Calculated properties

HSE06 (partly with r2SCAN force constants) + T-matrix and Boltzmann transport run on alpha-Al2O3 (space group R-3c), C on Al's site, charge -1, no free-carrier scattering, 1e20 defects/cm³, averaged over directions (remark: the same calculation in r2SCAN missed its lab check on dopants that give free carriers; the defect's scattering is probably a little low) finished: reduction in lattice thermal conductivity at 300 K = 24 %, defect contribution to the thermal resistivity at 300 K = 8.6 m K/kW